formula  space group  system  method  remark  result
iridium  Fm-3m, #225  substrate-free layer, 1.16 nm thick, parallel to the (100) plane, slab of 6 atomic layers, ordered H adlayer (6.7 atoms/nm²) on the top surface  RPBE on rescaled r2SCAN geometries  -  Fermi-level DOS normalized per conductor atom 1.03 states/(eV atom)
niobium monoarsenide  I4₁md, #109  substrate-free layer, 1.77 nm thick, parallel to the (001) plane, 12-atomic-layer slab, asymmetric termination, ordered H adsorption on the Nb-terminated top side at a coverage of 8.3 × 10¹⁴ atoms/cm²  PBEsol on rescaled r2SCAN geometries  functionals differ widely on its moments  Fermi-level DOS normalized per conductor atom 0.417 states/(eV atom)
rhodium aluminide  Pm-3m, #221  free-standing [100] NW (diameter 1.84 nm), wire stoichiometry Al₃₀Rh₃₀, 60 atoms in the 1D unit cell  RPBE on rescaled r2SCAN geometries  -  g(EF), electronic density of states per atom at the Fermi level 0.213 states/(eV atom)
platinum monosilicide  Pnma, #62  free-standing [010] NW (diameter 1.03 nm), wire stoichiometry Pt₁₀Si₁₀, 20 atoms in the 1D unit cell  r2SCAN  -  g(EF), electronic density of states per atom at the Fermi level 0.401 states/(eV atom)
PtAl  P213  free-standing 0.98 nm thick (100) film, 8 atomic layers, both faces Al/Pt-terminated and cut 0.92 Å above the next Al/Pt layer  r2SCAN  -  g(EF), electronic density of states per atom at the Fermi level 0.297 states/(eV atom)
cobalt monosilicide  P2₁3, #198  vacancies created by randomly removing Co atoms, 6.2 defects per 100 lattice sites, i.e. 12% of the Co sublattice  LDA on PBEsol geometries  -  g(EF), electronic density of states per atom at the Fermi level 0.27 states/(eV atom)
Al3Sc  Pm-3m  free-standing 1.18 nm thick (111) film, 5 atomic layers  RPBE on rescaled r2SCAN geometries  -  g(EF), electronic density of states per atom at the Fermi level 0.369 states/(eV atom)
moly disilicide  I4/mmm, #139  molybdenum atoms randomly occupying silicon lattice sites, 3.2 defects per 100 lattice sites, i.e. 5% of the Si sublattice  r2SCAN on PBEsol geometries  run without spin, though such a defect may be magnetic  g(EF), electronic density of states per atom at the Fermi level 0.21 states/(eV atom)
RuAl  Pm-3m  randomly placed W atoms on Al sites, 2.8 per 100 lattice sites, or 6% of the Al sites  PBEsol  -  g(EF), electronic density of states per atom at the Fermi level 0.74 states/(eV atom)
Au  Fm-3m  free-standing 1.17 nm thick (110) film, 8 atomic layers  r2SCAN  -  g(EF), electronic density of states per atom at the Fermi level 0.286 states/(eV atom)
NiSi  Pnma  randomly placed Si vacancies, 6.2 per 100 lattice sites, or 12% of the Si sites  PBEsol  many defects may have changed form on relaxing; a cell changed shape, which a film might not allow  g(EF), electronic density of states per atom at the Fermi level 0.32 states/(eV atom)
Cu  Fm-3m  free-standing 0.76 nm diameter [110] nanowire, 10 atoms per repeat  RPBE on rescaled r2SCAN geometries  -  g(EF), electronic density of states per atom at the Fermi level 0.351 states/(eV atom)